[r2SCAN] Zr6CoAs2 (space group P-62m, no. 189): vibrational Helmholtz free energy at 50 K = 30 meV per atom, vibrational Helmholtz free energy at 100 K = 26 meV per atom, vibrational Helmholtz free energy at 200 K = 8 meV per atom, vibrational Helmholtz free energy at 298 K = -21 meV per atom, vibrational Helmholtz free energy at 600 K = -153 meV per atom, vibrational Helmholtz free energy at 1000 K = -389 meV per atom
[r2SCAN+U] Ni6O7 (space group P-1, no. 2): volume = 10 A^3/atom
[r2SCAN] Cu3AsS4 (space group I-42m, no. 121): vibrational Helmholtz free energy at 50 K = 36 meV per atom, vibrational Helmholtz free energy at 100 K = 33 meV per atom, vibrational Helmholtz free energy at 200 K = 15 meV per atom, vibrational Helmholtz free energy at 298 K = -12 meV per atom, vibrational Helmholtz free energy at 600 K = -139 meV per atom, vibrational Helmholtz free energy at 1000 K = -365 meV per atom
[HSE06 + SOC] InSeF (space group C2/m, no. 12), holes in the valence band: thermoelectric power at 600 K and a carrier density of 1e+18 cm⁻³ = 656 μV K⁻¹, thermoelectric power at 600 K and a carrier density of 1e+19 cm⁻³ = 458 μV K⁻¹, thermoelectric power at 600 K and a carrier density of 1e+20 cm⁻³ = 264 μV K⁻¹, thermoelectric power at 600 K and a carrier density of 1e+21 cm⁻³ = 85 μV K⁻¹
[r2SCAN+rVV10] CuSe2Br (space group P21/c): highest lattice vibrational frequency = 278 1/cm, average phonon frequency = 133 1/cm, equivalent Debye temperature for the first phonon frequency moment = 255 K, width of the largest phonon bandgap = 46 1/cm, zero-point energy = 24.7 meV per atom, constant-volume specific heat capacity at 298 K = 0.317 J/(g K)
[r2SCAN] BaCa2Y6O12 (space group P-6, no. 174): vibrational frequency with the highest IR intensity = 253 1/cm, intensity of the strongest IR band = 4955 km/mol, summed IR intensity ΣI_IR = 17753 km/mol, highest polar longitudinal optical phonon frequency = 633 1/cm
[PBEsol + SOC] ScPd6Sb (space group P4/mmm, no. 123): plasma frequency along the a axis = 3.1 eV, ω_p (E ∥ c) = 2.9 eV
[HSE06 + SOC] AgB4O6F (space group C2, no. 5), holes in the valence band (remark: The holes are so heavy that they may hop rather than move in bands, which the calculation assumes): peak τ-scaled power factor σS²/τ at 300 K = 8.5 ×10¹⁰ W/(m K² s), peak τ-scaled power factor σS²/τ at 600 K = 7.4 ×10¹⁰ W/(m K² s), peak τ-scaled power factor σS²/τ at 900 K = 5.9 ×10¹⁰ W/(m K² s)